Calculations on AuNiSn2 (space group P-3m1) with r²SCAN yield a net magnetic moment of 0.00 μB/atom.

Calculations on Ca3Co6La2 (space group R-3m) with r²SCAN+rVV10 yield a volume of 23.7 Å³/atom.

Calculations on the (130) surface of Zr4AlC2 (space group Cmcm) with r²SCAN yield a surface energy of 1.78 J/m2.

With r²SCAN, we obtain for the (0001) surface of GaLaMg (space group P-62m) a surface energy of 1.16 J/m2.

With r²SCAN+U, we obtain for O13P2TiW2 (space group P21) a formation energy of -2.45 eV/atom.

With r²SCAN+rVV10, we obtain for CdF35K17Mg9O (space group I4mm) a formation energy of -3.35 eV/atom.

Calculations on Al2Cu2Se10Si5 (space group C2) with HSE06 yield a calculated band gap of 2.09 eV.

Calculations on Sc2AlSi2 (space group P4/mbm) with PBEsol yield a net magnetic moment of 0.00 μB/atom.

Calculations on Ge8Mo7Si8Ta (space group P4mm) with r²SCAN yield a density of 7.59 g/cm³, an energy above competing phases of 19 meV/atom, a cohesive energy of 5.13 eV/atom and a states at Fermi level of 0.16 per eV per atom.

With r²SCAN, we obtain for Mg12Pt8Zn5 (space group R3m) a formation energy of -0.64 eV/atom.

Calculations on Ni3O6Rh2 (space group C2/m) with r²SCAN+U yield a largest atomic moment of 1.69 μB, a magnetisation of 0.00 T and a lead of parallel spins over the best other order of -38.6 meV per magnetic atom.

With NEVPT2, we obtain for O7S2Zn (space group P21/c) an energy of Ni²⁺'s ³T2 band of 0.85 eV, an energy of Ni²⁺'s ³T1(F) band of 1.46 eV and an energy of Ni²⁺'s ³T1(P) band of 3.14 eV.

With r²SCAN, we obtain for CLiSc (space group F-43m) a net magnetic moment of 0.00 μB/atom.

With r²SCAN+rVV10, we obtain for Rb2Se2Zn (space group Ibam) a volume of 31.6 Å³/atom.

Calculations on the (100) surface of AlCCuFe6 (space group F-43m) with r²SCAN yield a surface energy of 2.06 J/m2.

With r²SCAN, we obtain for the (10-10) surface of CuPdY3 (space group R3) a surface energy of 1.10 J/m2.

Calculations on IrO24Ti11 (space group Pmmm) with r²SCAN+U yield a largest atomic moment of 0.44 μB, a magnetisation of 0.00 T and a lead of parallel spins over the best other order of -1 meV per magnetic atom.

As measured, BaF2 (Fm-3m) has a shear modulus of 25 GPa (cubic, 293 K, polycrystal average from single-crystal data) and a Young's modulus of 65 GPa. Calculations on frankdicksonite (BaF2) with r²SCAN yield a shear modulus of 26 GPa and a Young's modulus of 68 GPa.

With r²SCAN, we obtain for B3TaV (space group Cmcm) a net magnetic moment of 0.00 μB/atom.

With r²SCAN, we obtain for BaF6Sn (space group R-3) a formation energy of -3.37 eV/atom.

Calculations on Al8Sb2Te9 (space group P21) with r²SCAN yield a density of 4.42 g/cm³, an energy above competing phases of 35 meV/atom and a cohesive energy of 3.32 eV/atom.

Calculations on the (001) surface of NaTaTe2 (space group P21/m) with r²SCAN+rVV10 yield a surface energy of 0.47 J/m2.

Calculations on the (10-10) surface of hexagonal DyH3O3 (space group P63/m) (against: GaAs) with r²SCAN+rVV10 (remark: 4f levels left out) yield a semilocal ionisation energy of 5.81 eV and a semilocal electron affinity of 1.52 eV.

With r²SCAN, we obtain for the (11-24) surface of TiBeGe (space group P63/mmc) a work function of 4.42 eV.